DFT results

PbAuNi$_2$ (No. 225) | BLYP | energy of formation: 0.2 eV/atom
HfSiO$_4$ (No. 69), -2.4% uniaxial strain along [010] | DFT (PBEsol) | mean electron mass: 0.76 m_e
Pb$_2$GeS$_3$ (No. 156) | DFT (PBE) (remark: doubtful: the gap is so narrow that the bands may be inverted) | hole mass (harmonic mean over directions): 0.123 m_e
SnCoCu$_2$S$_4$ (No. 42), +3% uniaxial strain along [010] | DFT (PBEsol) | largest spin moment on one atom: 1.819 μB | energy relative to the unstrained cell: 4.210 meV/atom | uniaxial stress, positive in tension: 2.525 GPa